Computed values

PBEsol on r2SCAN+rVV10 geometries run on Zr dopant on the Hf site at the 180° (110) domain wall in orthorhombic Pca2_1 HfO2, with the tetragonal pattern reversed and the polar layers in register, charge 0, defect at (0, 0, 0) of the non-polar parent's cell, one defect per 73 Å² of wall, wall moving with oxygen crossing the cation plane (remark: not checked against measurements; depends on the cell's width) finished: ΔE‡ of the domain-wall step through the defect, easier direction = 0.257 eV, ΔE‡ of the domain-wall step through the defect, harder direction = 0.260 eV, overall DW propagation barrier across the defect site (easier direction) = 0.279 eV, overall energy barrier for the domain wall to pass the defect, harder direction = 0.279 eV, activation energy for motion of an equal area of pristine domain wall = 0.276 eV
r2SCAN on r2SCAN+rVV10 geometries run on Sc on the Zn site at the 180° domain boundary on the (21-30) plane in wurtzite ZnO, an IDB* with a kink every 2½ cells, whose step moves those kinks, charge +1, one defect per 89 Å² of wall (remark: not checked against measurements; uncorrected for its images' field, which can attract the wall) finished: ΔE‡ of the domain-wall step through the defect, easier direction = 0.205 eV, ΔE‡ of the domain-wall step through the defect, harder direction = 0.206 eV, overall DW propagation barrier across the defect site (easier direction) = 0.547 eV, overall energy barrier for the domain wall to pass the defect, harder direction = 0.547 eV